Computed values

HISS run on an O vacancy with added 2 H near the interface of HfO2 on GaN(0001), 0.8 Å into the amorphous HfO2 from interface 1, the Ga face, (0001), of GaN against HfO2 (remark: one site in one model; includes a wider rearrangement of the stack; a lower structure may be missing; the passivant doesn't stay bonded at the defect; not checked against measurements) finished: binding energy relative to 2 free H atoms (positive if bound), Fermi level at the VBM of GaN = 9.01 eV
DFT-HSE06 run on an O vacancy with added 2 H near the interface of amorphous HfO2 on amorphous SiO2, 5.5 Å into the amorphous SiO2 from interface 1 (remark: one site in one model; the passivant doesn't stay bonded at the defect; its depth differs with its charge; not checked against measurements) finished: binding energy against dissociation into 2 free H atoms (positive = bound), with charge +2 conserved = 7.03 eV, binding energy of 2 H relative to free atoms (positive = bound), with the Fermi level at the valence band maximum of amorphous HfO2 = 8.41 eV